| Compound | Space group | Functional | Remark | Result |
|---|---|---|---|---|
| Sr2SeH2 | C2/m, #12 | r2SCAN | doubtful | reciprocal of the direction-averaged inverse hole effective mass 0.949 m₀ |
| HgCd3Ge2Te8 | C2, #5 | r2SCAN+rVV10 | doubtful | reciprocal of the direction-averaged inverse hole effective mass 0.277 m₀ |
| KTl2AgH4 | Imm2 | WC | doubtful: the gap is so narrow that the bands may be inverted | reciprocal of the direction-averaged inverse hole effective mass 0.386 m₀ |
| Sn2HfS6 | C2/m, #12 | r2SCAN+D3(BJ) | - | reciprocal of the direction-averaged inverse hole effective mass 0.756 m₀ |
| U2Cs2O6BrCl | Pm, #6 | r2SCAN | doubtful | reciprocal of the direction-averaged inverse hole effective mass 5.081 m₀ |
| Mg2ZnS2Se | Cmc21 | PBEsol | - | reciprocal of the direction-averaged inverse hole effective mass 0.579 m₀; arithmetic mean of the Voigt and Reuss shear moduli 20.11 GPa; VRH-averaged elastic modulus E 54.30 GPa; VRH Poisson's ratio 0.350; polycrystalline longitudinal elastic wave velocity v_l 5.252 km s⁻¹; v_t (polycrystal) 2.523 km s⁻¹ |
| NiUSr2O6 | Fm-3m, #225 | HISS | doubtful | reciprocal of the direction-averaged inverse hole effective mass 1.115 m₀; arithmetic mean of the Voigt and Reuss shear moduli 57.84 GPa; VRH-averaged elastic modulus E 152.7 GPa; elastic stiffness c11 220.0 GPa; elastic stiffness c12 101.5 GPa; elastic stiffness c44 56.93 GPa |
| MnHf2Ba3O9 | P-3m1, #164 | rMS-RPBEl | doubtful | reciprocal of the direction-averaged inverse hole effective mass 1.676 m₀ |
| Zn4BeSe3Te2 | Imm2, #44 | PBEsol | - | reciprocal of the direction-averaged inverse hole effective mass 0.243 m₀; arithmetic mean of the Voigt and Reuss shear moduli 29.25 GPa; VRH-averaged elastic modulus E 75.61 GPa; VRH Poisson's ratio 0.292; polycrystalline longitudinal elastic wave velocity v_l 4.286 km s⁻¹ |
| Cs2GeCl5I | I4mm | mBEEF | - | reciprocal of the direction-averaged inverse hole effective mass 1.456 m₀ |
| GaBP2 | Cmmm, #65 | mBJ | - | reciprocal of the direction-averaged inverse hole effective mass 0.400 m₀ |
| strontium metavanadate | C2/c, #15 | PBEsol | doubtful | reciprocal of the direction-averaged inverse hole effective mass 4.247 m₀ |
| GaIn3ScN5 | Imm2, #44 | r2SCAN+D3(BJ)-ATM | - | reciprocal of the direction-averaged inverse hole effective mass 0.654 m₀ |
| ZnLi2SiS2Te2 | C2, #5 | r2SCAN | - | reciprocal of the direction-averaged inverse hole effective mass 1.252 m₀; arithmetic mean of the Voigt and Reuss shear moduli 18.91 GPa; VRH-averaged elastic modulus E 48.98 GPa; highest Γ-point phonon frequency of the simulation cell 503.0 cm^-1; VRH Poisson's ratio 0.295; polycrystalline longitudinal elastic wave velocity v_l 4.149 km s⁻¹ |
| UO2F2 | R-3m | rVV10 | - | reciprocal of the direction-averaged inverse hole effective mass 4.793 m₀ |
| KCuC2 | P4/mmm | r2SCAN | - | reciprocal of the direction-averaged inverse hole effective mass 1.026 m₀ |